Simulation summary

Q: What does HSE06 hybrid DFT give for the (Ga_Ge–Ga_Ge) defect complex in tetragonal germanium dioxide (in its lowest form at each charge) (remark: the pair may not be bound; the supercell may bias an open shell's anisotropy; not checked against measurements)?
A: The thermodynamic transition level ε(-1/-2) relative to the valence band maximum at a hydrostatic volumetric strain of -1.5% is 0.802 eV, the thermodynamic transition level ε(-1/-2) relative to the valence band maximum at a hydrostatic volumetric strain of +1.5% is 0.777 eV, the (-1/-2) charge transition level above the VBM at -2% biaxial strain in the (001) plane is 0.837 eV, the (-1/-2) charge transition level above the VBM at +2% biaxial strain in the (001) plane is 0.753 eV, the (-1/-2) charge transition level above the VBM at -1% strain under uniaxial stress along [100] is 0.803 eV and the (-1/-2) charge transition level above the VBM at +1% strain under uniaxial stress along [100] is 0.790 eV.